First-principles data

near-interface As vacancy at Al2O3 on cation-terminated In0.5Ga0.5As(001), interface 2: lower cation-terminated In0.5Ga0.5As(001) against Al2O3, depth in In0.5Ga0.5As: 4.8 Å, nearest neighbors of site: 2 Ga + 2 In
functional: HSE06 hybrid DFT
remark: one site in one model; one charge is only metastable; includes a wider rearrangement of the stack; this method missed its lab check
thermodynamic charge transition level ε(-1/-2) referenced to the In0.5Ga0.5As valence band maximum: 1.20 eV
distance below the In0.5Ga0.5As CBM of the Fermi level at which charge states -1 and -2 have equal formation energy: -0.68 eV
trap energy E_T − E_V for the -1/-2 transition, with respect to the a-Al2O3 valence band: 3.11 eV
(-1/-2) charge transition level below the CBM of amorphous Al2O3: 2.33 eV